diamond cubic silicon, substitutional nitrogen impurity, charge 0, spin 1/2, about C3v symmetry, nucleus: Si with 4 Si at 2.32 to 2.35 Å, 2.32 Å from the atom with the most spin, mean of 3 alike | HSE06 (remark: the isotropic part lacks core polarization) | principal ²⁹Si hyperfine value (smallest in size): 6.65 MHz | principal ²⁹Si hyperfine value (middle in size): 9.57 MHz | principal ²⁹Si hyperfine value (largest in size): 11.2 MHz
beta-Si3N4 [P63/m], interstitial H next to interstitial O, charge 0, spin 1/2, about C1 symmetry, nucleus: Si with 4 N at 1.72 to 1.76 Å, 2.82 Å from the atom with the most spin | HSE06 (remark: this charge is never the stable one; the isotropic part lacks core polarization) | principal ²⁹Si hyperfine value (smallest in size): 6.05 MHz | principal ²⁹Si hyperfine value (middle in size): 8.52 MHz | principal ²⁹Si hyperfine value (largest in size): 8.69 MHz
4H-silicon carbide, pair made of substitutional fluorine on the carbon site and substitutional phosphorus on the silicon site, 4H polytype, charge +1, spin 1/2, on the hexagonal site of Si and the quasi-cubic site of C, about C1 symmetry, nucleus: Si with 3 C at 1.86 to 1.88 Å, with the most spin | HSE06 (remark: the isotropic part lacks core polarization) | principal ²⁹Si hyperfine value (smallest in size): -360 MHz | principal ²⁹Si hyperfine value (middle in size): -362 MHz | principal ²⁹Si hyperfine value (largest in size): -541 MHz
low quartz (silicon dioxide), pair made of substitutional zirconium on the silicon site and an interstitial hydrogen atom, charge 0, spin 1/2, about C1 symmetry, nucleus: Si with 4 O at 1.61 to 1.62 Å, 4.93 Å from the atom with the most spin | HSE06 (remark: this charge is never the stable one; the isotropic part lacks core polarization) | principal ²⁹Si hyperfine value (smallest in size): -17.3 MHz | principal ²⁹Si hyperfine value (middle in size): -17.3 MHz | principal ²⁹Si hyperfine value (largest in size): -19.9 MHz